When NaLiMnI4 (I-4) is calculated with DFT (LDA) (remark: doubtful: it includes the strain energy of another functional's geometry), the E_f is -1.00 eV per atom. We ran PBEsol+DMFT on an atomically thin sheet of Ni2Al2Se5 (P-3m1) (1 layer) (remark: not the ground state) and found that its largest long-lived d-shell local moment in the paramagnetic state is 0.294 μ_B, its max. instantaneous d moment is 1.085 μ_B and its quasiparticle mass enhancement factor m*/mb is 1.615. When the (010) surface of Cu2ZnSiO4 (C2/m) (5.6 Å film) is calculated with DFT-HSE06, the ionization energy is 5.96 eV. We ran HISS on Cu2SiSe3 (Imm2) (remark: doubtful) and found that its calculated min. direct gap is 0.897 eV. When TaNb2Ru5(100) surface (Pbam) (8.1 Å film) is calculated with DFT (LDA), the calculated band gap is 0.00 eV. We ran MS1 on UReB4(010) surface (Cmmm) (13.9 Å film) and found that its electron work function is 3.09 eV. We ran DFT-r2SCAN on BaLaAgS3(010) surface (P2_1/m) (8.5 Å film) and found that its ionization energy is 4.78 eV. When the V(N)[0] defect (site 1 of 4) in ordered Sc0.125In0.875N (C2/m) (32-atom cell, from the pure elements) is calculated with r2SCAN+D3(BJ)-ATM, the ΔEf is 2.66 eV.